Calculated properties

DFT (PBEsol) gives Al4SbAs3 (P-43m) a lowest zone-center optical phonon frequency (negative if imaginary) of 80.29 1/cm.
MACE-MPA-0 (machine-learned potential) gives SnSi7Ge8 (Cm) a lowest zone-center optical phonon frequency (negative if imaginary) of 57.81 1/cm.
DFT (PBE) gives Al2AsSb (R3m) a lowest zone-center optical phonon frequency (negative if imaginary) of 59.94 1/cm.
PET-OMat-S (machine-learned potential) predicts that FeZnB8 (C2/m) has a lowest zone-center optical phonon frequency (negative if imaginary) of 65.78 1/cm.
DFT (PBEsol) predicts that LaAl2Ge2 (P-3m1) (-1.5% biaxial strain parallel to (0001)) has a lowest zone-center optical phonon frequency (negative if imaginary) of 102.0 1/cm.
SevenNet-l3i5 (machine-learned potential) gives Ag5As (R32) a lowest zone-center optical phonon frequency (negative if imaginary) of 34.74 1/cm.
PET-OMat-S (machine-learned potential) gives an atomically thin sheet of diantimony tritelluride (Sb2Te3) (+2% equibiaxial in-plane strain) a lowest zone-center optical phonon frequency (negative if imaginary) of 43.62 1/cm.
DFT (PBEsol) gives RuNi (P4/mmm) (+1.5% shear strain between [001] and [100]) a lowest zone-center optical phonon frequency (negative if imaginary) of 183.8 1/cm.
DFT (PBE) gives CdHgSeTe (P3m1) a lowest zone-center optical phonon frequency (negative if imaginary) of 23.48 1/cm.
PET-OMAD-S (machine-learned potential) predicts that Al4P3As (Amm2) has a lowest zone-center optical phonon frequency (negative if imaginary) of 76.62 1/cm.
SevenNet-l3i5 (machine-learned potential) gives Zn3Al2O6 (R3m) a lowest zone-center optical phonon frequency (negative if imaginary) of 61.83 1/cm.
MACE-MPA-0+D3(BJ) (machine-learned potential) predicts that RbK5I6 (C2/m) has a lowest zone-center optical phonon frequency (negative if imaginary) of 39.47 1/cm.